We ran r²SCAN with HSE06 band edges on β-Ga2O3(010) contacted by VPt2 (remark: this method failed its lab check) and found that its n-type barrier height is 0.38 eV and its p-type barrier height is 3.80 eV.
We ran r²SCAN+rVV10 with HSE06 band edges on the HfO2(101) (tetragonal zirconia type)/NiAl(110) interface and found that its n-type barrier height is 2.18 eV.
We ran r²SCAN+rVV10 with HSE06 band edges on the tetragonal TiH2(101)/rhombohedral RbDyS2(0001) interface (remark: this method failed a lab check: a barrier's change between two metals on one substrate; 4f levels left out) and found that its n-type barrier height is 2.85 eV and its p-type barrier height is 0.29 eV.
We ran r²SCAN with hybrid band edges on a Dy2Mg2O5 gate dielectric on GaN (remark: a learned potential made the glass; 4f levels left out) and found that its valence band lineup (GaN measured from Dy2Mg2O5) is 1.193 eV.
We ran r²SCAN+rVV10 with HSE06 band edges on the orthorhombic perovskite-type LaScO3(100)/Ag(111) interface and found that its n-type barrier height is 2.45 eV.
We ran r²SCAN+rVV10 with HSE06 band edges on a film of cubic AlSb(110) on SiO2(100) [I-42d] and found that its valence band lineup (AlSb measured from SiO2) is 4.06 eV and its conduction band lineup (AlSb measured from SiO2) is -2.21 eV.
We ran r²SCAN+rVV10 on Fd-3m ScNi2(110) on Cmc21 Sr2Nb2O7(010) and found that its minimum atom–atom distance between film and substrate is 2.04 Å and its dipole-induced potential shift at the interface is 0.10 eV.
When an orthorhombic Pd3S(001)/hexagonal BN(0001) junction is calculated with r²SCAN+rVV10, the minimum atom–atom distance between film and substrate is 2.35 Å and the dipole-induced potential shift at the interface is 0.42 eV.
When the hexagonal Dy(10-11)/rhombohedral CaGa2As2(11-20) interface is calculated with r²SCAN+rVV10 with HSE06 band edges (remark: this method failed a lab check: a barrier's change between two metals on one substrate; 4f levels left out), the n-type barrier height is 0.71 eV and the p-type barrier height is -0.31 eV.
When substitutional La on the Ni site at the NiSi(100)/Si(111) interface (1.3×10¹⁴ per cm²) is calculated with r2SCAN meta-GGA (remark: another sort of site lies lower; an idealized interface; this method failed its lab check), the ΦBn is 0.24 eV and the p-type Schottky barrier height is 0.53 eV.
When Ga2AsP(110) contacted by Au2Ga is calculated with r2SCAN meta-GGA, the specific interfacial energy is 0.38 J/m2.
When a Sn0.1Zr0.9O2 gate dielectric on 4H-SiC is calculated with dielectric-dependent PBE0 (remark: a learned potential made the glass), the theoretical band gap of the dielectric is 5.152 eV.
When I-42m Cu2CdGeSe4(001) on F-43m SiGe(110) is calculated with r²SCAN+rVV10 with HSE06 band edges, the valence band lineup (Cu2CdGeSe4 measured from SiGe) is -0.72 eV and the conduction band lineup (Cu2CdGeSe4 measured from SiGe) is -0.90 eV.
When an YN0.27O1.09 gate dielectric on 4H-SiC is calculated with dielectric-dependent PBE0 (remark: a learned potential made the glass), the theoretical band gap of the dielectric is 3.799 eV.
We ran r2SCAN meta-GGA on Si(001) contacted by TiSi2, with B segregation and found that its specific interfacial energy is 1.50 J/m2.
When CdTe(001) contacted by Mo2B is calculated with r²SCAN with HSE06 band edges (remark: this method failed its lab check), the n-type barrier height is 0.12 eV and the p-type barrier height is 1.13 eV.
When Pm-3m PbTiO3(110) on Pnma SrTa2O6(100) is calculated with r²SCAN+rVV10 with HSE06 band edges, the valence band lineup (PbTiO3 measured from SrTa2O6) is 1.16 eV and the conduction band lineup (PbTiO3 measured from SrTa2O6) is -0.94 eV.
When C substituting for Sb at the InAs/GaSb(001) heterointerface (1.33×10¹⁴ per cm²) is calculated with r2SCAN meta-GGA, the energy at the Sb site in bulk GaSb relative to the main interface site is 0.12 eV, the energy at the Sb site in the seventh atomic layer of GaSb relative to the main interface site is 0.12 eV, the relative energy (substituting for Sb in atomic layer 3 of GaSb, vs. main interface site) is 0.11 eV and the energy change on moving the impurity from the main interface site to the Sb site in the first atomic layer of GaSb is 0.00 eV.
We ran r²SCAN+rVV10 on the 2D heterostructure SnSe2/HfSeS and found that its interlayer binding energy is 13.06 meV/Å², its interlayer distance is 3.382 Å and its interface dipole (ID) is -0.026 eV.
When GaN(0001) contacted by SrVO3 is calculated with r2SCAN meta-GGA, the specific interfacial energy is -0.20 J/m2.
When GaSb/In0.5Ga0.5As0.375Sb0.625, strained to AlSb (001) is calculated with HSE06+SOC, the conduction band lineup (In0.5Ga0.5As0.375Sb0.625 measured from GaSb) is -0.398 eV, the valence band lineup (GaSb measured from In0.5Ga0.5As0.375Sb0.625) is 0.177 eV, the theoretical band gap Eg of GaSb is 0.466 eV and the theoretical band gap Eg of In0.5Ga0.5As0.375Sb0.625 is 0.245 eV.
When a crystalline Nb3TiN4 gate electrode on Al2O3 is calculated with r2SCAN meta-GGA (remark: a learned potential made the glass), the work function of the separated electrode is 2.813 eV and the work of adhesion Wad for rigid separation is 1.505 J/m2.
When InP/In0.375Al0.4375Ga0.1875As, strained to InP (001) is calculated with HSE06+SOC, the conduction band lineup (In0.375Al0.4375Ga0.1875As measured from InP) is 0.158 eV, the valence band lineup (InP measured from In0.375Al0.4375Ga0.1875As) is -0.266 eV, the theoretical band gap Eg of InP is 1.384 eV and the theoretical band gap Eg of In0.375Al0.4375Ga0.1875As is 1.276 eV.
We ran r²SCAN+rVV10 with HSE06 band edges on Ba(110) on LaAlO3(10−10) (rhombohedral perovskite structure) and found that its n-type barrier height is 0.73 eV.